Calculated properties

Task: estimate the DFT (r2SCAN) result for a free-standing 2D crystal of Hf4Zr2Se11S (remark: doubtful: it includes the strain energy of another functional's geometry).
Answer: energy of mixing from Hf2ZrS6 and Hf2ZrSe6 as such sheets -0.588 meV/atom